We ran r2SCAN on Hf2ZrTiN4 in P3m1 and found that its a-axis length is 3.107 Å and its unit-cell parameter c is 10.74 Å.
We ran rev-vdW-DF2 on rhombohedral ZnSnS3 in R-3 and found that its V/N is 21.5 Å³/atom.
When rock-salt magnesium selenide in Fm-3m is calculated with r2SCAN, the strong optical absorption onset E_onset at 10 μm⁻¹ is 4.267 eV, the R(589 nm) is 19.30 %, the 589 nm refractive index is 2.567, the optical constant k at λ = 589 nm is 0.000, the 193 nm refractive index is 2.133 and the optical constant k at λ = 193 nm is 2.381. Experimentally, it has a refractive index of 2.44 (rock salt, at 589 nm).
When a neutral Pd vacancy in Sc4CoPd2Zn in R-3m (32-atom cell) is calculated with PBEsol, the D(E) averaged from about 0.4 eV below to about 0.4 eV above EF is 0.691 states/eV per atom.